Task: estimate the r²SCAN result for tetragonal NbO3Sr.
Answer: smallest eigenvalue of the plasma frequency tensor 4.65 eV, intermediate-to-maximum principal plasma frequency ratio 0.97, α_sol (flat surface) 37 %, daylight transmittance at a film thickness of 10 nm 96 %, plasmonic figure of merit −ε′/ε″ at 633 nm 3.09 and R at 633 nm 74 %

Task: estimate the r²SCAN result for N36Sc17Ti18 (I-4m2, no. 119) (wavelength: 633, thickness: 10).
Answer: smallest eigenvalue of the plasma frequency tensor 2.63 eV, intermediate-to-maximum principal plasma frequency ratio 1, spectral width of the transparent region above the lowest plasmon frequency 0.00 eV, R at 633 nm 11 %, plasmonic figure of merit −ε′/ε″ at 633 nm 0.00 and lightness L* 50

Q: What does r²SCAN give for NaSrCa2Nb4O12 (Pm)?
A: The smallest eigenvalue of the plasma frequency tensor is 3.82 eV, the intermediate-to-maximum principal plasma frequency ratio is 0.99, the α_sol (flat surface) is 51 %, the daylight transmittance at a film thickness of 10 nm is 96 %, the plasmonic figure of merit −ε′/ε″ at 633 nm is 0.30 and the R at 633 nm is 27 %.

Q: What does r²SCAN give for Sr3YO4 (Pm-3m)?
A: The smallest eigenvalue of the plasma frequency tensor is 3.79 eV, the intermediate-to-maximum principal plasma frequency ratio is 1, the α_sol (flat surface) is 55 %, the daylight transmittance at a film thickness of 200 nm is 23 %, the plasmonic figure of merit −ε′/ε″ at 555 nm is 0.00 and the R at 555 nm is 9 %.

Task: estimate the r²SCAN result for LiPo4Te3 (Pbam, no. 55) (wavelength: 633, thickness: 10).
Answer: smallest eigenvalue of the plasma frequency tensor 4.34 eV, intermediate-to-maximum principal plasma frequency ratio 0.53, spectral width of the transparent region above the lowest plasmon frequency 0.16 eV, R at 633 nm 94 %, plasmonic figure of merit −ε′/ε″ at 633 nm 6.20 and lightness L* 98

Task: estimate the r²SCAN result for N2ScTi (R-3m, no. 166).
Answer: smallest eigenvalue of the plasma frequency tensor 5.61 eV, intermediate-to-maximum principal plasma frequency ratio 1, α_sol (flat surface) 46 %, daylight transmittance at a film thickness of 200 nm 1 %, plasmonic figure of merit −ε′/ε″ at 555 nm 0.00 and R at 555 nm 19 %

Task: estimate the r²SCAN result for Ca3Zr4TaN8 (R-3m).
Answer: smallest eigenvalue of the plasma frequency tensor 4.60 eV, intermediate-to-maximum principal plasma frequency ratio 1, α_sol (flat surface) 51 %, daylight transmittance at a film thickness of 200 nm 21 %, plasmonic figure of merit −ε′/ε″ at 555 nm 0.00 and R at 555 nm 5 %

Task: estimate the r²SCAN result for Ga6N5 (P3m1, no. 156).
Answer: smallest eigenvalue of the plasma frequency tensor 0.56 eV, intermediate-to-maximum principal plasma frequency ratio 1, α_sol (flat surface) 59 %, daylight transmittance at a film thickness of 200 nm 25 %, plasmonic figure of merit −ε′/ε″ at 555 nm 0.00 and R at 555 nm 14 %

Task: estimate the r²SCAN result for Bi2GaS4 (P-4m2).
Answer: smallest eigenvalue of the plasma frequency tensor 1.71 eV, intermediate-to-maximum principal plasma frequency ratio 1, α_sol (flat surface) 50 %, daylight transmittance at a film thickness of 200 nm 0.00 %, plasmonic figure of merit −ε′/ε″ at 555 nm 0.00 and R at 555 nm 34 %

Q: What does r²SCAN give for K3Mo4O12 (Im-3m, no. 229)?
A: The smallest eigenvalue of the plasma frequency tensor is 4.77 eV, the intermediate-to-maximum principal plasma frequency ratio is 1, the α_sol (flat surface) is 42 %, the daylight transmittance at a film thickness of 10 nm is 97 %, the plasmonic figure of merit −ε′/ε″ at 633 nm is 0.32 and the R at 633 nm is 32 %.

Task: estimate the r²SCAN result for Sc3HfN4 (Pm-3m).
Answer: smallest eigenvalue of the plasma frequency tensor 5.09 eV, intermediate-to-maximum principal plasma frequency ratio 1, α_sol (flat surface) 47 %, daylight transmittance at a film thickness of 200 nm 52 %, plasmonic figure of merit −ε′/ε″ at 555 nm 0.00 and R at 555 nm 8 %

Task: estimate the r²SCAN result for YAlO (P4/nmm).
Answer: smallest eigenvalue of the plasma frequency tensor 0.74 eV, intermediate-to-maximum principal plasma frequency ratio 1, α_sol (flat surface) 29 %, daylight transmittance at a film thickness of 10 nm 78 %, plasmonic figure of merit −ε′/ε″ at 633 nm 3.39 and R at 633 nm 71 %

Task: estimate the r²SCAN result for CuLiMn5Te8 (P-42m, no. 111) (wavelength: 633, thickness: 10).
Answer: smallest eigenvalue of the plasma frequency tensor 2.14 eV, intermediate-to-maximum principal plasma frequency ratio 0.85, spectral width of the transparent region above the lowest plasmon frequency 0.00 eV, R at 633 nm 8 %, plasmonic figure of merit −ε′/ε″ at 633 nm 0.00 and lightness L* 44

Task: estimate the r²SCAN+rVV10 result for Mg3N7Zr4 (Cmmm, no. 65).
Answer: smallest eigenvalue of the plasma frequency tensor 0.39 eV, intermediate-to-maximum principal plasma frequency ratio 0.84, α_sol (flat surface) 66 %, daylight transmittance at a film thickness of 10 nm 78 %, plasmonic figure of merit −ε′/ε″ at 1064 nm 0.00 and R at 1064 nm 48 %

Q: What does r²SCAN give for F5Hg2Te (Cm, no. 8) (wavelength: 633, thickness: 10)?
A: The smallest eigenvalue of the plasma frequency tensor is 0.00 eV, the intermediate-to-maximum principal plasma frequency ratio is 0.02, the spectral width of the transparent region above the lowest plasmon frequency is 3.10 eV, the R at 633 nm is 23 %, the plasmonic figure of merit −ε′/ε″ at 633 nm is 0.06 and the lightness L* is 52.

Task: estimate the r²SCAN result for Ag3Ge15O26 (Pm, no. 6) (wavelength: 555, thickness: 200).
Answer: smallest eigenvalue of the plasma frequency tensor 0.76 eV, intermediate-to-maximum principal plasma frequency ratio 0.73, R at 555 nm 18 %, plasmonic figure of merit −ε′/ε″ at 555 nm 0.00, lightness L* 51 and CIELAB a* 6

Task: estimate the r²SCAN result for Ba2C6F5Sr (P3m1, no. 156).
Answer: smallest eigenvalue of the plasma frequency tensor 0.09 eV, intermediate-to-maximum principal plasma frequency ratio 1, α_sol (flat surface) 54 %, daylight transmittance at a film thickness of 10 nm 97 %, plasmonic figure of merit −ε′/ε″ at 633 nm 0.00 and R at 633 nm 56 %

Task: estimate the r²SCAN result for CaH6Ni2Sr (Fm-3m, no. 225).
Answer: smallest eigenvalue of the plasma frequency tensor 5.04 eV, intermediate-to-maximum principal plasma frequency ratio 1, α_sol (flat surface) 43 %, daylight transmittance at a film thickness of 200 nm 5 %, plasmonic figure of merit −ε′/ε″ at 555 nm 0.00 and R at 555 nm 12 %

Q: What does GGA-PBEsol give for AlCrZr12N16 (P4/mmm) (wavelength: 555, thickness: 200)?
A: The smallest eigenvalue of the plasma frequency tensor is 3.75 eV, the intermediate-to-maximum principal plasma frequency ratio is 0.83, the spectral width of the transparent region above the lowest plasmon frequency is 0.00 eV, the R at 555 nm is 14 %, the plasmonic figure of merit −ε′/ε″ at 555 nm is 0.00 and the lightness L* is 46.

Q: What does r²SCAN give for N4TiZr3 (R-3m, no. 166)?
A: The smallest eigenvalue of the plasma frequency tensor is 6.99 eV, the intermediate-to-maximum principal plasma frequency ratio is 0.97, the α_sol (flat surface) is 15 %, the daylight transmittance at a film thickness of 200 nm is 0.00 %, the plasmonic figure of merit −ε′/ε″ at 555 nm is 4.34 and the R at 555 nm is 87 %.

Q: What does r²SCAN give for YB2C2 (P4/mbm)?
A: The smallest eigenvalue of the plasma frequency tensor is 5.19 eV, the intermediate-to-maximum principal plasma frequency ratio is 1, the α_sol (flat surface) is 48 %, the daylight transmittance at a film thickness of 10 nm is 65 %, the plasmonic figure of merit −ε′/ε″ at 633 nm is 0.03 and the R at 633 nm is 43 %.

Q: What does r²SCAN give for Bi3La4O4Sr2Te (P4/mmm, no. 123)?
A: The smallest eigenvalue of the plasma frequency tensor is 0.01 eV, the intermediate-to-maximum principal plasma frequency ratio is 1, the α_sol (flat surface) is 53 %, the daylight transmittance at a film thickness of 10 nm is 80 %, the plasmonic figure of merit −ε′/ε″ at 633 nm is 0.00 and the R at 633 nm is 24 %.

Q: What does r²SCAN give for Ga8Ge2O15 (C2/m, no. 12) (wavelength: 633, thickness: 10)?
A: The smallest eigenvalue of the plasma frequency tensor is 0.84 eV, the intermediate-to-maximum principal plasma frequency ratio is 0.25, the spectral width of the transparent region above the lowest plasmon frequency is 2.77 eV, the R at 633 nm is 23 %, the plasmonic figure of merit −ε′/ε″ at 633 nm is 0.00 and the lightness L* is 36.

Task: estimate the r²SCAN result for O8W3 (Pbam, no. 55).
Answer: smallest eigenvalue of the plasma frequency tensor 0.83 eV, intermediate-to-maximum principal plasma frequency ratio 0.28, α_sol (flat surface) 48 %, daylight transmittance at a film thickness of 200 nm 2 %, plasmonic figure of merit −ε′/ε″ at 555 nm 1.49 and R at 555 nm 46 %

Q: What does r²SCAN give for AgLiSc2 (F-43m, no. 216)?
A: The smallest eigenvalue of the plasma frequency tensor is 1.69 eV, the intermediate-to-maximum principal plasma frequency ratio is 1, the α_sol (flat surface) is 36 %, the daylight transmittance at a film thickness of 10 nm is 32 %, the plasmonic figure of merit −ε′/ε″ at 633 nm is 0.74 and the R at 633 nm is 66 %.

Task: estimate the GGA-PBEsol result for LiCuSi (Pnma) (wavelength: 532, thickness: 10).
Answer: smallest eigenvalue of the plasma frequency tensor 3.96 eV, intermediate-to-maximum principal plasma frequency ratio 0.87, spectral width of the transparent region above the lowest plasmon frequency 0.00 eV, R at 532 nm 69 %, plasmonic figure of merit −ε′/ε″ at 532 nm 0.83 and lightness L* 87

Q: What does r²SCAN give for Cs2Cu5LiSe6 (P42/nnm, no. 134)?
A: The smallest eigenvalue of the plasma frequency tensor is 2.00 eV, the intermediate-to-maximum principal plasma frequency ratio is 1, the α_sol (flat surface) is 64 %, the daylight transmittance at a film thickness of 200 nm is 10 %, the plasmonic figure of merit −ε′/ε″ at 555 nm is 0.00 and the R at 555 nm is 6 %.

Task: estimate the r²SCAN+rVV10 result for Ag2Ba2KLiTe6 (Pmmn, no. 59).
Answer: smallest eigenvalue of the plasma frequency tensor 0.04 eV, intermediate-to-maximum principal plasma frequency ratio 0.98, α_sol (flat surface) 51 %, daylight transmittance at a film thickness of 10 nm 89 %, plasmonic figure of merit −ε′/ε″ at 633 nm 0.00 and R at 633 nm 51 %

Task: estimate the r²SCAN result for Ge2N7Ti4 (R-3m, no. 166).
Answer: smallest eigenvalue of the plasma frequency tensor 0.20 eV, intermediate-to-maximum principal plasma frequency ratio 1, α_sol (flat surface) 48 %, daylight transmittance at a film thickness of 200 nm 7 %, plasmonic figure of merit −ε′/ε″ at 555 nm 0.00 and R at 555 nm 10 %

Task: estimate the r²SCAN result for Ba4Rh6O19 (I23) (wavelength: 633, thickness: 10).
Answer: smallest eigenvalue of the plasma frequency tensor 0.80 eV, intermediate-to-maximum principal plasma frequency ratio 1, R at 633 nm 18 %, plasmonic figure of merit −ε′/ε″ at 633 nm 0.00, lightness L* 50 and CIELAB a* 1

Task: estimate the r²SCAN result for Ba5Bi6O18 (R3m, no. 160).
Answer: smallest eigenvalue of the plasma frequency tensor 0.08 eV, intermediate-to-maximum principal plasma frequency ratio 1, α_sol (flat surface) 71 %, daylight transmittance at a film thickness of 10 nm 81 %, plasmonic figure of merit −ε′/ε″ at 633 nm 0.00 and R at 633 nm 11 %

Q: What does r²SCAN give for InMg3O4 (Pm-3m, no. 221)?
A: The smallest eigenvalue of the plasma frequency tensor is 3.69 eV, the intermediate-to-maximum principal plasma frequency ratio is 1, the α_sol (flat surface) is 57 %, the daylight transmittance at a film thickness of 10 nm is 87 %, the plasmonic figure of merit −ε′/ε″ at 633 nm is 0.54 and the R at 633 nm is 36 %.